Computed values

Crystal  Space group  Case  Functional  Remark  Result
inverse Heusler Fe2CoSi  F-43m  v_Si (q = 0), 32-atom cell  mBEEF  -  density of electronic states g(E) within roughly 0.4 eV on either side of the Fermi level 0.511 states/eV per atom; spin polarisation of the electronic states near the Fermi level -1.79 %; total spin moment ms of the cell 43.19 Bohr magnetons; highest spin moment of any atom 2.785 Bohr magnetons
pyrite iridium(IV) oxide  -  Cd_Ir, 12.5% Cd  HISS  -  density of electronic states g(E) within roughly 0.4 eV on either side of the Fermi level 0.315 states/eV per atom
SrAu2ZnGa intermetallic  I-4m2  (100) surface, 10.7 Å film  HSE06  -  computed E_gap 0.00 eV
zirconium titanium sulfide (Zr2TiS6)  P-3m1  v_S (q = 0) (site 1 of 3), 36-atom cell  LDA  doubtful: the moment doesn't fit the electron count, so bands are partly filled on this k-mesh  total spin moment ms of the cell 1.774 Bohr magnetons; highest spin moment of any atom 0.613 Bohr magnetons